{"compound": "Zn2Ge3O8", "space_group": "P4332", "method": "r2SCAN, quasi-harmonic to first order", "direction-averaged linear expansion coefficient αL(300 K) computed with the r2SCAN functional [ppm/°C]": 5.3, "r2SCAN average linear TEC in the range 300–1000 K [ppm/°C]": 6.9, "average Grüneisen parameter at 300 K (r2SCAN)": 0.91, "αV BT (300 K, r²SCAN) [MPa/K]": 2.52}
{"compound": "BaSr2GaO4F", "space_group": "I4/mcm", "method": "Boltzmann equation in the hybrid HSE06", "relative coherence contribution to the lattice thermal conductivity at 300 K (BTE, HSE06) [%]": 18.00, "κL,max/κL,min (HSE06, 300 K)": 1.1, "κL along the lowest-κL direction (HSE06, 300 K) [W/m·K]": 2.26, "average frequency-normalised phonon broadening at 300 K at the HSE06 level [%]": 3.0, "mean phonon thermal conductivity at 300 K from Boltzmann transport with the HSE06 hybrid functional [W/m·K]": 2.33}
{"compound": "L12 Ni3Co(221) slab", "method": "r2SCAN", "surface energy σ [J/m²]": 2.38}
{"compound": "ordered Hf0.75Ti0.25N", "space_group": "Pm-3m", "method": "PBEsol", "modulus of elasticity in shear [GPa]": 176, "Young modulus [GPa]": 437}
{"compound": "In2La2BaO7", "space_group": "P42/mnm", "method": "r2SCAN", "calculated Eg [eV]": 3.27}
{"compound": "AlCrB2O6", "space_group": "R-3", "system": "temperature: 300, grain: 20", "method": "Boltzmann equation in r2SCAN+U", "average frequency-normalised phonon broadening at 300 K from r2SCAN+U Boltzmann transport calculations [%]": 0.56, "κC/(κP + κC) at T = 300 K (r2SCAN+U phonon BTE) [%]": 0.78}
{"compound": "SmY2Ta3O12", "space_group": "C2/c", "method": "r2SCAN", "bulk modulus K [GPa]": 161}
{"compound": "cubic Laves phase Co2Lu(100) slab", "space_group": "Fd-3m", "method": "r2SCAN", "surface energy σ [J/m²]": 1.90}
{"compound": "spinel CdIn2Se4", "space_group": "Fd-3m", "system": "temperature: 600, bands: hse06, carriers: holes, doping: 19", "method": "AMSET without the carriers' screening of phonons (r2SCAN's bands fitted to HSE06's, with spin-orbit coupling)", "thermoelectric power from AMSET for 10¹⁹ holes/cm³ at 600 K [μV K⁻¹]": 543, "maximum p-type power factor at 600 K from AMSET [μW/(cm K²)]": 9.6, "AMSET best-axis power factor S²σ at optimal hole doping at 600 K [μW/(cm K²)]": 9.6, "AMSET p-type PF_best/PF_worst at 600 K and the optimal doping for the best axis": 1.0, "p-type zT_max at 600 K for an assumed κ_lat": 0.49}
{"compound": "Mg15Ti2O14NF4", "space_group": "P-3m1", "method": "r2SCAN", "polarised reflectance contrast ΔR at 555 nm [points]": 15}
{"compound": "(SF3)(BF4)", "space_group": "I-42m", "system": "(112) surface", "method": "r2SCAN+rVV10", "surface energy σ [J/m²]": 0.07}
{"compound": "La2SrC6", "space_group": "R-3m", "method": "r2SCAN", "V/N [Å^3/atom]": 17.1}
{"compound": "SnGa2LiSb", "space_group": "P-4m2", "method": "r2SCAN", "bulk modulus K [GPa]": 49}
{"compound": "ReN3", "space_group": "Pmmn", "method": "r2SCAN", "ΔHf [eV atom⁻¹]": 0.47}
{"compound": "InSc2KS4", "space_group": "P2/m", "method": "r2SCAN", "magnetization M [Bohr magnetons per atom]": 0.00}
{"compound": "w-BN", "space_group": "P63mc", "system": "(10-10) surface", "method": "r2SCAN+rVV10", "ionisation energy [eV]": 6.67}